First-principles data

HSE06 predicts that Na2SiAs2 (space group Ibam) has a calculated band gap of 1.3 eV. HSE06 predicts that Sc2PdGe2 (space group C2/m) has a calculated band gap of 0.0 eV.